Computed values

single N2 molecule on free-standing 1H-WS2 monolayer with a nearest top-bottom pair of S vacancies by rev-vdW-DF2 on r2SCAN+rVV10 geometries (remark: r2SCAN+rVV10 missed its lab check on the few such cases measured; one such state, which may not be the lowest) → energy relative to the free gas (dissociated and chemisorbed) -2.39 eV
one Ne atom on free-standing pristine monolayer 1H-MoTe2 by HSE06-D3(BJ) on r2SCAN+rVV10 geometries (remark: r2SCAN+rVV10 missed its lab check on the few such cases measured; partly strain, at r2SCAN+rVV10's lattice constant) → energy relative to the free gas (at the transition state for passing through) 5.75 eV, barrier to pass through the sheet from its physisorption well 5.78 eV, barrier from its well within the opening to the highest point of its way through 0.52 eV